r²SCAN gives an O atom (bonded to 2 Ga and 1 Zn; 2.68 Å from the defect) at interstitial H (charge -1; as a hydroxyl; nearest metals Ga at 2.3 Å, Ga at 2.4 Å, Ga at 2.7 Å, Zn at 2.7 Å and Zn at 2.7 Å) in amorphous InGaZnO4 (remark: such values missed their lab check; a learned potential made the glass; the structure isn't a minimum in HSE06; it may ionize in a larger cell; metals trap two of the electrons, and in HSE06 such forms are almost never as stable as charge +1; includes a lasting rearrangement of the glass) a NQCC C_Q for ¹⁷O of 4.62 MHz and an EFG tensor asymmetry of 0.45.